| Formula | Space group | Theory | Result |
|---|---|---|---|
| TiAs2 | Pnnm | DFT (r2SCAN) | elastic constant (C11) 214 GPa; elastic constant (C12) 59.4 GPa; elastic constant (C13) 63.8 GPa; elastic constant (C22) 210 GPa; elastic constant (C23) 70.5 GPa; elastic constant (C33) 204 GPa |
| GaIn2Pd4Ca | No. 166 | DFT (r2SCAN) | states at the Fermi level per eV per atom of its element (Ca 3d) 0.26; states at the Fermi level per eV per atom of its element (Pd 4d) 0.20; states at the Fermi level per eV per atom of its element (In 5s) 0.088; states at the Fermi level per eV per atom of its element (In 5p) 0.37; states at the Fermi level per eV per atom of its element (Ga 4s) 0.062; states at the Fermi level per eV per atom of its element (Ga 4p) 0.24 |
| IrLaSb | No. 189 | DFT (r2SCAN) | quadrupole coupling size (Sb) 176 MHz; highest NQR line (Sb) 52.3 MHz |
| Rb2Ga2Se3 | C2/m | r2SCAN+rVV10 | field gradient Vzz (Ga) -7.78 ×10²¹ V/m²; field gradient's asymmetry (Ga) 0.02; quadrupole coupling size (Ga) 32.2 MHz; highest NQR line (Ga) 16.1 MHz |
| NpPO4F2 | No. 59 | r2SCAN+rVV10 | mean Bader charge (Np) 2.97 e; mean Bader charge (P) 3.90 e; mean Bader charge (O) -1.43 e; mean Bader charge (F) -0.59 e |
| antiperovskite AlTi3N | - | DFT (r2SCAN) | electrons per atom (filled shells, Ti 3d) 2.8; band centre from the Fermi level (filled shells, Ti 3d) -2.22 eV; electrons per atom (filled shells, Al 3p) 2.6; band centre from the Fermi level (filled shells, Al 3p) -2.72 eV; electrons per atom (filled shells, N 2p) 4.1; band centre from the Fermi level (filled shells, N 2p) -5.62 eV |
| Cu2NiCa | No. 160 | DFT (r2SCAN) | states at the Fermi level 0.44 per eV per atom |
| Na2BiMoF8 | P2/m | hybrid DFT (HSE06) | computed least direct gap 2.65 eV |